Simulation summary

RPBE-D3//r2SCAN+rVV10 gives SiMe3(NHSiMe3) adsorbed on fluorinated α-Al2O3(0001), with 15.3 bridging F per nm² (not dissociated, surface concentration 0.73E14 cm-2) (remark: not checked against measurements) a binding energy to the surface (negative if bound) of -0.51 eV.